Calculated properties

With r²SCAN+rVV10, we obtain for cubic Fe₂GaIr (space group F4̄3m) a bulk elastic modulus of 206 GPa.